Calculated properties

Q: What does DFT-HSE06 give for ordered Cs0.4Na0.2Li0.4Br (#1) (+3% strain along the [100] axis, no transverse cell relaxation)?
A: The calculated band gap is 5.4 eV.

Task: estimate the DFT-r2SCAN result for Cu2AuGeTe4 (#121) ((001) in-plane biaxial strain of +1%).
Answer: calculated band gap 0.0 eV

Q: What does rev-vdW-DF2 give for Pb5GeO8 (#2) (at the lattice parameters of SnPb5O8)?
A: The calculated band gap is 2.1 eV.

Q: What does DD-RSH-CAM+SOC give for ordered HfSe1.25S0.75 (#6)?
A: The calculated band gap is 1.2 eV.

Task: estimate the HISS result for Ga2PdPt3Lu2 (#156).
Answer: calculated band gap 0.0 eV

Task: estimate the GW (G0W0@r²SCAN) result for Ga2MgS2Se2 (#1).
Answer: calculated band gap 3.8 eV

Q: What does vdW-DF-cx give for MgLaNi2Al2 (P-3m1)?
A: The calculated band gap is 0.0 eV.

Task: estimate the r²SCAN0 result for Al2Ga2Sc3N7 (#160) (-1.2% [11-20] uniaxial strain).
Answer: calculated band gap 2.8 eV

Q: What does DFT-HSE06 give for Al2NiCuRh2 (#42)?
A: The calculated band gap is 0.0 eV.

Task: estimate the GW (G0W0@HSE06) result for Si4AsN3O2 (#1) (ordered P1 structure with 54% unlike-atom pairs).
Answer: calculated band gap 5.3 eV

Task: estimate the DFT-HSE06 result for W2ZnY2Pb2O12 (#148) ((0001) in-plane biaxial strain of +0.5%).
Answer: calculated band gap 3.8 eV

Task: estimate the DFT-PBEsol result for Mn3Rh (P-4m2) (+1.8% shear strain between [001] and [110]).
Answer: calculated band gap 0.0 eV

Q: What does r²SCAN-L give for PtCoRhTa (#47) (-1% [001] uniaxial strain)?
A: The calculated band gap is 0.0 eV.

Q: What does M06-SX give for SrCaSc4O8 (Amm2) (on the lattice of SrCaY4O8)?
A: The calculated band gap is 5.1 eV.

Task: estimate the SCAN result for SnPd3 (#225) (at the lattice parameters of Cu3Sn).
Answer: calculated band gap 0.0 eV

Task: estimate the DFT-r2SCAN result for WC-type TaC.
Answer: calculated band gap 0.0 eV

Task: estimate the evGW@r²SCAN result for Li2CdTe2 (P21/m) (at 0.5 GPa).
Answer: calculated band gap 1.9 eV

Task: estimate the GW (G0W0@r²SCAN) result for RuO4 (C2/c) (-2% biaxial strain in the (100) plane).
Answer: calculated band gap 4.7 eV

Q: What does DFT-HSE06 give for Sn4Au3Ba2As (#115)?
A: The calculated band gap is 0.0 eV.

Task: estimate the rev-vdW-DF2 result for Mo2WNbTe8 (#25).
Answer: calculated band gap 0.0 eV

Q: What does BEEF-vdW give for Ga6CoLa (#123)?
A: The calculated band gap is 0.0 eV.

Task: estimate the HISS result for Co2MnPd (P4/nmm).
Answer: calculated band gap 0.0 eV

Q: What does DFT-HSE06 give for Ba3GeS4 (P4/mmm) (on the lattice of Ba3SnS4)?
A: The calculated band gap is 2.0 eV.

In experiments on unstrained In2Au (Fm-3m), the band gap is 0 eV (a metal, no gap).
Q: What does DFT-r2SCAN give for In2Au (#225) (-1.5% [111] uniaxial strain)?
A: The calculated band gap is 0.0 eV.